formula & system & method & largest C-Fe-S angle [degrees] \\
\hline
gaseous Fe(CO)4(SMe2) & name: tetracarbonyl(dimethyl sulfide)iron & ωB97X-D3(BJ) & 179 \\